AuCoO2(11-20) (space group R-3m, rhombohedral), film 12.9 angstroms in thickness by r²SCAN => surface formation energy 1.36 J/m²
MgZrCo2 (space group Fm-3m), (110) surface, 4.3 Å film by DFT-LDA (remark: doubtful: it includes the strain energy of another functional's geometry) => surface formation energy 1.86 J/m²
Au3Sb2 (space group Pbam), (010) surface, 12.6 Å film by MACE-MPA-0 (machine-learned potential) => surface formation energy 0.29 J/m²
CuAuSn (space group I4/mmm), (100) surface, 6.1 Å film by r²SCAN => surface formation energy 0.86 J/m²
K2SnBr4 (space group C2/m), (001) surface, 15.7 Å film by HSE => surface formation energy 0.11 J/m²
potassium tetrafluorozincate (K2ZnF4) (space group I4/mmm, tetragonal), (001) surface, film 13.0 angstroms in thickness by r²SCAN => surface formation energy 0.23 J/m²
CaMnFeGe2 (space group I-4m2), (100) surface, 7.7 Å film by r²SCAN (remark: doubtful: it includes the strain energy of another functional's geometry) => surface formation energy 1.36 J/m²
YZr3C2S2 (space group P3m1), (11-20) surface, 5.2 Å film by r²SCAN => surface formation energy 2.10 J/m²
Ti2TaNi2Al5 (space group P4/mbm), (101) surface, 3.6 Å film by r²SCAN => surface formation energy 1.96 J/m²
Cd3Zn2SeTe4(100) (space group Imm2, orthorhombic), film 8.8 angstroms in thickness by HISS (remark: doubtful: it includes the strain energy of another functional's geometry) => surface formation energy 0.27 J/m²
Nb5Pd4Au(110) (space group P4/mmm, tetragonal), film 7.9 angstroms in thickness by r²SCAN+SOC (remark: doubtful: it includes the strain energy of another functional's geometry) => surface formation energy 2.22 J/m²
Y2PdGe(100) (space group P21/m, monoclinic), film 10.8 angstroms in thickness by r²SCAN => surface formation energy 0.95 J/m²
CuGaAl (space group P4/nmm), (100) surface, 4.1 Å film by DFT-LDA (remark: doubtful: it includes the strain energy of another functional's geometry) => surface formation energy 1.29 J/m²
ZrTi3N2 (space group Amm2), (010) surface, 10.4 Å film by r²SCAN+SOC => surface formation energy 2.26 J/m²
Ir4Zn5(110) (space group I4/mmm, tetragonal), film 22.5 angstroms in thickness by PET-OMat-S (machine-learned potential) => surface formation energy 2.01 J/m²
Cd5SeTe4(100) (space group I-4m2, tetragonal), film 4.5 angstroms in thickness by r²SCAN => surface formation energy 0.24 J/m²